Calculated properties

Calculations on Al_Ni (13-fold site) in Fe3Co4Pt3Ni2 [#6] (site fraction 1/6) with PBEsol yield a substitution energy E_sub of -1.5 eV.
Calculations on Nb substituting for Ti in Ti2IrRhNi2Al2 [P-4m2] (1 in 8) with r2SCAN yield a substitution energy E_sub of 1.2 eV.
With r2SCAN, we obtain for Zn_Mg in MgZrPtPd [#216] (site fraction 1/8) a substitution energy E_sub of 0.4 eV.
With HSE06, we obtain for P_S (site 3 of 3) in MgLa3AlS7 [#173] (site fraction 1/14) (remark: doubtful: it includes the strain energy of another functional's geometry) a substitution energy E_sub of 3.1 eV.
Calculations on Ba_Ac in K2AcBiSe4 [#10] (site fraction 1/4) with r2SCAN+SOC (remark: doubtful: it includes the strain energy of another functional's geometry) yield a substitution energy E_sub of 2.3 eV.
With PBEsol, we obtain for Y_Ru in B2 RuAl (site fraction 1/16) a substitution energy E_sub of 1.5 eV.
With r2SCAN+rVV10, we obtain for Cd_Ga in perovskite YGaO3 (site fraction 1/8) a substitution energy E_sub of 4.6 eV.
Calculations on Ti_Ta in TaNb2AlB8 [#191] (site fraction 1/4) with LDA (remark: doubtful: it includes the strain energy of another functional's geometry) yield a substitution energy E_sub of -1.5 eV.
With r2SCAN+rVV10, we obtain for Sb_Fe in L10 NiFe (site fraction 1/16) (remark: doubtful: it includes the strain energy of another functional's geometry) a substitution energy E_sub of 0.6 eV.
With SevenNet-l3i5 (machine-learned potential), we obtain for Ge_Al (4-fold site) in CaAgAl6 [#123] (site fraction 1/24) a substitution energy E_sub of 0.2 eV.
With LDA, we obtain for S_Te (next to 3 La, 1 Sc and 2 Y) in La3Y2ScTe6 [#2] (site fraction 1/18) (remark: doubtful: it includes the strain energy of another functional's geometry) a substitution energy E_sub of -1.5 eV.
With HSE06, we obtain for P substituting for O (site 3 of 7) in La2Zr2GeO9 [C2/m] (1 in 18) a substitution energy E_sub of 5.5 eV.
With r2SCAN, we obtain for Al_Ge in A15 Cr3Ge (site fraction 1/8) a substitution energy E_sub of 0.1 eV.
Calculations on Na_Cu in stannite Cu2ZnGeSe4 (site fraction 1/8) with HSE06 yield a substitution energy E_sub of -0.8 eV.
With HSE06+D3(BJ), we obtain for Br_I (next to 3 Mg) in Mg2VI6 [#2] (site fraction 1/24) a substitution energy E_sub of -0.4 eV.
With HSE06, we obtain for Cd_Fe in Rb3FeO3 [#12] (site fraction 1/4) a substitution energy E_sub of 3.4 eV.